DFT results

GaB3Sb4 in Amm2 by DFT-PBEsol -> shear modulus (Hill average) 57.67 GPa, Young's modulus (Hill average) 141.2 GPa, Poisson's ratio (Hill average) 0.224, Vickers hardness (empirical estimate) 8.709 GPa, longitudinal speed of sound in a polycrystal 5.201 km/s, transverse speed of sound in a polycrystal 3.101 km/s